formula  case  theory  θ_C-B-N [deg]  angle Cl-B-Cl [deg]  Cl-B-N bond angle (min.) [deg]  largest Cl–B–N bond angle [deg]
gaseous BCl2(dmp)  name: dichloro(3-dimethylaminopropyl)borane  ωB97X-D3(BJ)  100  110  107  109